Computed values

HISS gives (C_O + F) near the a-SiO<sub>2</sub>/a-InGaZnO<sub>4</sub> interface (model 2) (6.6 Å deep in a-InGaZnO<sub>4</sub>, measured from interface 1) (remark: one site in one model; includes a wider rearrangement of the stack; an unsure charge correction; not checked against measurements) an energy required to remove the F atom to a free neutral atom at fixed defect charge +3 of 6.02 eV, an energy required to remove the F atom to a free atom, with the Fermi level at the VBM of amorphous InGaZnO<sub>4</sub> of 1.09 eV, a F binding energy with E<sub>F</sub> at midgap of a-InGaZnO<sub>4</sub> (free-atom reference, positive = bound) of 2.86 eV and an energy released on binding a free F atom, with the Fermi level at the conduction-band minimum of amorphous InGaZnO<sub>4</sub> of 2.53 eV.

HSE06 predicts that V_O + F near the interface of a-Al<sub>2</sub>O<sub>3</sub> on a-InGaZnO<sub>4</sub> (0.6 Å deep in a-Al<sub>2</sub>O<sub>3</sub>, measured from interface 1) (remark: one site in one model; a lower structure may be missing; not checked against measurements) has an energy required to remove the F atom to a free atom, with the Fermi level at the VBM of amorphous InGaZnO<sub>4</sub> of 1.99 eV, a F binding energy with E<sub>F</sub> at midgap of a-InGaZnO<sub>4</sub> (free-atom reference, positive = bound) of 3.30 eV and an energy released on binding a free F atom, with the Fermi level at the conduction-band minimum of amorphous InGaZnO<sub>4</sub> of 4.61 eV.